First-principles data

With r2SCAN, we obtain for Ba4SiGeO8 (space group Pm) a ΔE_mix vs. P21/m Ba2SiO4 and P21/m Ba2GeO4 of 3.087 meV atom⁻¹.